Calculated properties

rev-vdW-DF2 gives COOH adsorbed on the Mo(321) surface a shortest O–Mo bond length between adsorbate and surface of 2.19 Å, a shortest C–Mo bond length between adsorbate and surface of 2.12 Å, an O–C bond distance in the adsorbate of 1.34 Å and an O–H bond distance in the adsorbate of 0.98 Å.